reaction AlCpCl2* → AlCpCl* + Cl* on Al-terminated NiAl(100) by rev-vdW-DF2 -> Al–Cl distance in the transition state, breaking bond 3.20 Å, magnitude of the imaginary frequency at the transition state in the rigid-slab approximation 65 cm⁻¹, net Bader charge of the adsorbate at the transition state -3.41 e, zero-point energy contribution to the forward activation barrier -0.01 eV
ZrCp(NMe2)3 adsorbed on GaN(0001), with OH on three in four of the top Ga atoms and H2O on the rest, coverage 0.95 per nm², intact by r²SCAN+rVV10 (remark: the slab has an unscreened polarization field; the surface is metastable, as it has a lower form) -> shortest O-H···N hydrogen bond length, from surface H to acceptor N 2.33 Å, largest-magnitude change in Zr-C bond length on adsorption (signed) -0.052 Å, largest-magnitude change in Zr-N bond length on adsorption (signed) 0.032 Å, largest-magnitude change in C-N bond length on adsorption (signed) 0.015 Å
acid-mediated hydrolysis of the silicon–chlorine bond by aqueous H3O⁺ on a halogen-etched silicon surface modeled as a Si(SiH3)3–Cl cluster, 4 extra explicit H2O, [etchant] = 1 M, associative pathway by ωB97M-V/C-PCM//B3LYP-D4 (remark: this method missed its lab check; the change with temperature is unreliable; probably too high, as the hydronium must stay beside the bond) -> base-10 logarithm of the per-bond Eyring rate in s⁻¹ at 80 °C and an etchant concentration of 1 mol L⁻¹ 1.0, base-10 logarithm of the per-bond Eyring rate in s⁻¹ at 160 °C and an etchant concentration of 1 mol L⁻¹ 1.3
MgO (Fm-3m), Pb on Mg's site, charge +1, spin 1/2, about Oh symmetry by PBEsol on HSE06 geometries -> total spin population on the Mg atoms 0.05 electrons, total spin population on the O atoms 0.69 electrons, total spin population on the Pb atoms 0.26 electrons
beta-gallium oxide, Be_Ga, q = -1, 4-coordinate Ga site, point group Cs by RPBE at r²SCAN's lattice -> average Be–O bond length over 3 bonds to the defect Be 1.657 Å
amorphous Ga-Zn mixed oxide with a molar Ga-to-Zn ratio of 5:1, O atom (of a hydroxyl; neighbours Ga at 1.86 Å (which has 5 O), Ga at 1.94 Å (5 O); H at 0.997 Å; 1.0 Å from the defect) at interstitial H (charge +1; as a hydroxyl; nearest metals Ga at 2.3 Å, Ga at 2.3 Å, Ga at 2.5 Å, Ga at 3.3 Å and Ga at 3.3 Å) by LAK with a full core hole on r²SCAN geometries (remark: such values missed their lab check; a learned potential made the glass) -> shift in the O K-edge absorption threshold with respect to the same atom without the defect 1.70 eV, defect-induced shift of the same atom's O K-edge absorption centroid 1.17 eV
rearranged form of hydroxylated hexagonal La2O3(0001), with OH, after adsorbing 6.7 HCl per nm², removal of one surface atom as H2O(g), 1.20 nm² cell by HSE06//r²SCAN+rVV10 (remark: not checked against measurements; a rebuilt layer, which a real surface needn't reach; an upper bound) -> removal energy at the easiest site found, with any ligands taken from the surface 1.62 eV
cobalt (Co) (Fm-3m), Al impurity on the (111) surface, unreconstructed stepped (332) surface, 11.3 Å wide terraces, close-packed B steps with triangular microfacets, one step-edge Co replaced by Al every 7.3 Å along the edge by DFT (PBEsol) (remark: converged only to about 0.04 eV) -> ΔΦ relative to the clean surface 0.00 eV
RuO4 adsorbed on bare Cu(100), coverage 0.99 per nm², intact by r²SCAN+rVV10 -> substrate deformation energy E_def,sub 0.27 eV, distortion energy of the adsorbate, E_dist,ads 3.50 eV, interaction energy of the deformed adsorbate and surface -7.44 eV, dispersion component of the adsorption energy from the nonlocal correlation functional -0.44 eV, adsorption-induced change in zero-point energy -0.05 eV, ω_max of the adsorbate (harmonic) 968 cm⁻¹
PtSSe (Se-Pt-S from the bottom) on PtS2 bilayer sliding from AbC AcB to AbC BaC stacking, stacking written from the bottom layer up, anion sites capitalized, lattice mismatch fully accommodated by strain by DFT-LDA (remark: not checked against measurements; the LDA lacks long-range dispersion) -> interlayer adhesion energy in AbC AcB stacking 15.69 meV/Å^2
AlOF in amorphous form, ligand transfer F* + BBr3 → Br* + BFBr2, which hands Br to a top Al atom (originally bonded to 4 F and 2 O), lateral cell area of 1.39 nm² by ωB97M-V//r²SCAN+rVV10 (remark: not checked against measurements; one site of one small amorphous model; the starting site has a lower form) -> E_ads of the reactant prior to reaction (more negative = stronger binding) -0.71 eV, ΔE (separated reactants → separated products) -0.41 eV, energy of the adsorbed products relative to the separated reactants, before desorption -0.09 eV
Al substituting for Si at the coincidence interface of tetragonal MoSi2(110) with Ta-terminated WC-type TaN(0001), one solute atom per 0.71 nm², matched at 4:9 surface cells, rotated by 0.1°, TaN strained by 2.8% and 2.5% by DFT (PBEsol) (remark: the same calculation in r2SCAN missed its lab check; an idealized interface, with no sites tried inside the TaN; the conductor would break within itself first) -> Rice-Wang change in cleavage work per impurity atom (negative when embrittling), impurity left on the MoSi2 side of the cleaved interface -0.04 eV